DFT results

Compound & Symmetry & System & Functional & Remark & Phonon mean free path (MFP) at which cumulative κ reaches 50% of the total [nm] \\
\hline
rhombohedral IGZO (ZnInGaO4) & R3m & O-site P, ordered model, (3 Ga + 1 Zn)-coordinated O site, charge +1, P relaxed off the site, no free-carrier scattering, 1e20 defects/cm³, 300 K, relaxation-time approximation & r²SCAN + T-matrix and Boltzmann transport & this method missed its lab check on dopants that give free carriers; the defect's scattering is probably a little low; the real, disordered material conducts heat much less well & 240 \\